ordered K<sub>1.5</sub>Li<sub>1.5</sub>Bi (No. 187); DFT (PBEsol); formation energy -0.3 eV/atom
Ge1 Mo1 Si5 W2 (No. 8), (001) plane strained biaxially by +3%; PET-OMAD-S (machine-learned potential); energy relative to the unstrained cell 35.98 meV/atom; mean in-plane stress, positive in tension 13.19 GPa
Al3 Ni1 Ru2 (No. 65), (001) plane strained biaxially by -1.5%; DFT (PBEsol); volume 12 Å³/atom
tetragonal Ru<sub>2</sub>Si<sub>3</sub> (No. 116), (001) plane strained biaxially by -0.75%; HSE06@PBE; theoretical band gap 0.9 eV; vs lab value: unstrained Ru2Si3 (tetragonal (high-temperature), P-4c2): band gap 0.44 eV (high-temperature phase, from resistivity, resistivity vs temperature)
HfTiV2O8 (P2); AM05; net magnetic moment 0.2 μB/atom
L21 TiCo<sub>2</sub>Sn; SevenNet-0 (machine-learned potential); bulk modulus 164 GPa
Cu1 O6 Zn5 (No. 156); DFT (PBEsol); formation energy -1.3 eV/atom
B1 Ga1 S2 (No. 187), (0001) plane strained biaxially by -1.2%; HSE06@PBE; theoretical smallest direct gap 3.596 eV
In2AlP3 (P3m1); DFT (LDA); volume 23 Å³/atom
As2 Ga1 In2 N1 (No. 44); DFT (PBEsol); volume 21 Å³/atom
K2 Nb1 O6 Sb1 (No. 25); DFT (PBEsol); formation energy -2.1 eV/atom
Mg3ZnO4 (Pm-3m); rigid-ion Morse (force field); shear modulus (Hill average) 103.5 GPa; Young's modulus (Hill average) 258.8 GPa; energy relative to the P4/mmm structure 0.59 meV/atom; Poisson's ratio (Hill average) 0.251; longitudinal speed of sound in a polycrystal 8.346 km/s; transverse speed of sound in a polycrystal 4.816 km/s